Compound; Space group; Theory; Remark; Cell volume per atom [Å3/atom]
Au₂OP₂Se₃; Cm, No. 8; r2SCAN+D3(BJ); -; 22
hafnium selenide HfSe; P6₃/mmc, No. 194; SevenNet-l3i5 (machine-learned potential); -; 19
SrTiSb; I4/mmm; DFT (r2SCAN); doubtful: a missing or small moment may come from starting with too little spin, or none; 28
YHfIrZn intermetallic; F4̄3m, No. 216; PBEsol+SOC; -; 19